{"formula": "bare (110)-oriented InP substrate", "case": "etch step *PH + HCl(g) → Cl (on 1 In) + *PH-H (HCl splitting its H-Cl bond; once the site has reacted with 1 HCl), 1.47 nm² surface cell", "xc": "r2SCAN+rVV10", "length of the new P-H bond in the product [Å]": 1.42}